Calculated properties

| crystal | symmetry | case | functional | ionisation energy [eV] |
|---|---|---|---|---|
| tetragonal lanthanum tantalate | I4₁/a, no. 88 | (101) face, t_film = 14.6 Å | r²SCAN | 5.48 |